DFT results

* (101) surface of α-cristobalite SiO2 with 4.9 Q³ silanols per nm², reaction O-GaMe2* + N2O → O-GaMe(OMe)* + N2 (oxidant's insertion; following O-H* + GaMe3 → O-GaMe2* + CH4; the grafted Ga is bonded to one O and one OH of the surface), 1.63 nm² cell: r2SCAN+rVV10 (remark: charges from the smooth valence density) Bader charge on the reacting Ga atom in the transition state 1.58 e, Bader charge on the reacting C atom in the transition state -0.19 e, Bader charge on the reacting N atom in the transition state -0.04 e, Bader charge on the reacting O atom in the transition state -0.56 e